a single gas-phase pair of neutral Ni and Pd atoms (lowest electronic state found, relative to the separate atoms) was studied in scalar-relativistic r²SCAN (remark: not checked against measurements), where its pair interaction energy at an interatomic distance of 0.3 Å equals 8174.6 eV, its pair interaction energy at an interatomic distance of 0.35 Å equals 5491.0 eV, its pair interaction energy at an interatomic distance of 0.4 Å equals 3806.8 eV, its pair interaction energy at an interatomic distance of 0.45 Å equals 2729.6 eV, its pair interaction energy at an interatomic distance of 0.5 Å equals 2000.4 eV and its pair interaction energy at an interatomic distance of 0.6 Å equals 1044.6 eV.

a single gas-phase pair of neutral Sb and Ta atoms (lowest electronic state found, relative to the separate atoms) was studied in scalar-relativistic CCSD(T) (remark: not checked against measurements; lacks spin-orbit coupling, which matters here), where its pair interaction energy at an interatomic distance of 1.1 Å equals 187.3 eV, its pair interaction energy at an interatomic distance of 1.2 Å equals 123.6 eV, its pair interaction energy at an interatomic distance of 1.3 Å equals 81.60 eV, its pair interaction energy at an interatomic distance of 1.4 Å equals 53.85 eV, its pair interaction energy at an interatomic distance of 1.5 Å equals 35.61 eV and its pair interaction energy at an interatomic distance of 1.6 Å equals 23.44 eV.

Within scalar-relativistic LDA, an isolated pair of neutral Si and Sr atoms (lowest electronic state found, relative to the separate atoms) (remark: not checked against measurements) is found to have a pair interaction energy at an interatomic distance of 0.5 Å of 1083.2 eV, a pair interaction energy at an interatomic distance of 0.6 Å of 608.4 eV, a pair interaction energy at an interatomic distance of 0.7 Å of 369.1 eV, a pair interaction energy at an interatomic distance of 0.8 Å of 240.7 eV, a pair interaction energy at an interatomic distance of 0.9 Å of 163.7 eV and a pair interaction energy at an interatomic distance of 1 Å of 112.2 eV.

a single gas-phase pair of neutral As and In atoms (lowest electronic state found, relative to the separate atoms) was studied in scalar-relativistic MP2 (remark: not checked against measurements), where its pair interaction energy at an interatomic distance of 0.4 Å equals 4678.3 eV, its pair interaction energy at an interatomic distance of 0.8 Å equals 481.4 eV, its pair interaction energy at an interatomic distance of 0.9 Å equals 293.2 eV, its pair interaction energy at an interatomic distance of 1 Å equals 178.6 eV, its pair interaction energy at an interatomic distance of 1.1 Å equals 110.4 eV and its pair interaction energy at an interatomic distance of 1.2 Å equals 69.39 eV.

a single gas-phase pair of neutral In and La atoms (lowest electronic state found, relative to the separate atoms) was studied in scalar-relativistic PBE0 (remark: not checked against measurements), where its pair interaction energy at an interatomic distance of 2.4 Å equals 0.232 eV, its pair interaction energy at an interatomic distance of 2.6 Å equals -0.941 eV and its pair interaction energy at an interatomic distance of 2.8 Å equals -1.469 eV.

a single gas-phase pair of neutral Xe and Lu atoms (lowest electronic state found, relative to the separate atoms) was studied in scalar-relativistic CCSD(T) (remark: not checked against measurements), where its pair interaction energy at an interatomic distance of 0.4 Å equals 8311.9 eV, its pair interaction energy at an interatomic distance of 0.8 Å equals 750.6 eV, its pair interaction energy at an interatomic distance of 0.9 Å equals 468.2 eV, its pair interaction energy at an interatomic distance of 1 Å equals 305.1 eV, its pair interaction energy at an interatomic distance of 1.1 Å equals 204.1 eV and its pair interaction energy at an interatomic distance of 1.2 Å equals 138.4 eV.

a single gas-phase pair of neutral Zr and Pb atoms (lowest electronic state found, relative to the separate atoms) was studied in scalar-relativistic MP2 (remark: not checked against measurements), where its pair interaction energy at an interatomic distance of 0.5 Å equals 3798.3 eV, its pair interaction energy at an interatomic distance of 0.6 Å equals 2096.1 eV, its pair interaction energy at an interatomic distance of 0.7 Å equals 1233.4 eV, its pair interaction energy at an interatomic distance of 0.8 Å equals 741.8 eV, its pair interaction energy at an interatomic distance of 0.9 Å equals 456.0 eV and its pair interaction energy at an interatomic distance of 1 Å equals 289.1 eV.

a single gas-phase pair of neutral He and Kr atoms (lowest electronic state found, relative to the separate atoms) was studied in scalar-relativistic CCSD(T) (remark: the same calculation in r2SCAN missed its lab check on noble gases' repulsion below 80 eV), where its pair interaction energy at an interatomic distance of 0.07 Å equals 8677.5 eV, its pair interaction energy at an interatomic distance of 0.1 Å equals 5087.1 eV, its pair interaction energy at an interatomic distance of 0.125 Å equals 3542.1 eV, its pair interaction energy at an interatomic distance of 0.15 Å equals 2573.0 eV, its pair interaction energy at an interatomic distance of 0.2 Å equals 1476.6 eV and its pair interaction energy at an interatomic distance of 0.25 Å equals 927.5 eV.

Within scalar-relativistic Hartree-Fock, a single gas-phase pair of neutral Ni and W atoms (lowest electronic state found, relative to the separate atoms) (remark: not checked against measurements) is found to have a pair interaction energy at an interatomic distance of 0.8 Å of 401.2 eV and a pair interaction energy at an interatomic distance of 0.9 Å of 233.4 eV.

Within scalar-relativistic PBE0, a single gas-phase pair of neutral Cl and Cu atoms (lowest electronic state found, relative to the separate atoms) (remark: not checked against measurements) is found to have a pair interaction energy at an interatomic distance of 1.1 Å of 37.13 eV, a pair interaction energy at an interatomic distance of 1.2 Å of 22.41 eV, a pair interaction energy at an interatomic distance of 1.3 Å of 12.67 eV, a pair interaction energy at an interatomic distance of 1.4 Å of 6.252 eV, a pair interaction energy at an interatomic distance of 1.5 Å of 2.097 eV and a pair interaction energy at an interatomic distance of 1.6 Å of -0.525 eV.

a single gas-phase pair of neutral O and Zn atoms (lowest electronic state found, relative to the separate atoms) was studied in scalar-relativistic Hartree-Fock (remark: not checked against measurements), where its pair interaction energy at an interatomic distance of 0.125 Å equals 11409.1 eV, its pair interaction energy at an interatomic distance of 0.15 Å equals 8211.1 eV, its pair interaction energy at an interatomic distance of 0.2 Å equals 4650.7 eV, its pair interaction energy at an interatomic distance of 0.25 Å equals 2906.1 eV, its pair interaction energy at an interatomic distance of 0.3 Å equals 1958.6 eV and its pair interaction energy at an interatomic distance of 0.35 Å equals 1354.7 eV.

Within scalar-relativistic LDA, an isolated pair of neutral P and Ir atoms (lowest electronic state found, relative to the separate atoms) (remark: not checked against measurements; lacks spin-orbit coupling, which matters here) is found to have a pair interaction energy at an interatomic distance of 1.5 Å of 2.786 eV, a pair interaction energy at an interatomic distance of 1.6 Å of -1.815 eV, a pair interaction energy at an interatomic distance of 1.8 Å of -5.918 eV and a pair interaction energy at an interatomic distance of 2 Å of -6.517 eV.

a single gas-phase pair of neutral C and Ni atoms (lowest electronic state found, relative to the separate atoms) was studied in scalar-relativistic Hartree-Fock (remark: not checked against measurements), where its pair interaction energy at an interatomic distance of 0.1 Å equals 11830.6 eV, its pair interaction energy at an interatomic distance of 0.125 Å equals 8224.7 eV, its pair interaction energy at an interatomic distance of 0.15 Å equals 5968.2 eV, its pair interaction energy at an interatomic distance of 0.2 Å equals 3391.1 eV, its pair interaction energy at an interatomic distance of 0.25 Å equals 2081.7 eV and its pair interaction energy at an interatomic distance of 0.3 Å equals 1365.8 eV.

Within scalar-relativistic r²SCAN, a single gas-phase pair of neutral Be and W atoms (lowest electronic state found, relative to the separate atoms) (remark: not checked against measurements; lacks spin-orbit coupling, which matters here) is found to have a pair interaction energy at an interatomic distance of 1.3 Å of 9.891 eV, a pair interaction energy at an interatomic distance of 1.4 Å of 6.394 eV, a pair interaction energy at an interatomic distance of 1.5 Å of 4.045 eV, a pair interaction energy at an interatomic distance of 1.6 Å of 2.464 eV, a pair interaction energy at an interatomic distance of 1.8 Å of 0.483 eV and a pair interaction energy at an interatomic distance of 2 Å of -0.928 eV.

Within scalar-relativistic r²SCAN, an isolated pair of neutral N and Sr atoms (lowest electronic state found, relative to the separate atoms) (remark: not checked against measurements) is found to have a pair interaction energy at an interatomic distance of 0.15 Å of 8887.9 eV, a pair interaction energy at an interatomic distance of 0.2 Å of 5170.5 eV, a pair interaction energy at an interatomic distance of 0.25 Å of 3348.8 eV, a pair interaction energy at an interatomic distance of 0.3 Å of 2233.3 eV, a pair interaction energy at an interatomic distance of 0.35 Å of 1528.2 eV and a pair interaction energy at an interatomic distance of 0.4 Å of 1076.7 eV.

an isolated pair of neutral N and Ru atoms (lowest electronic state found, relative to the separate atoms) was studied in scalar-relativistic CCSD(T) (remark: not checked against measurements), where its pair interaction energy at an interatomic distance of 0.45 Å equals 848.1 eV, its pair interaction energy at an interatomic distance of 0.5 Å equals 629.9 eV, its pair interaction energy at an interatomic distance of 0.6 Å equals 352.8 eV, its pair interaction energy at an interatomic distance of 0.7 Å equals 192.2 eV, its pair interaction energy at an interatomic distance of 0.8 Å equals 103.0 eV and its pair interaction energy at an interatomic distance of 0.9 Å equals 54.35 eV.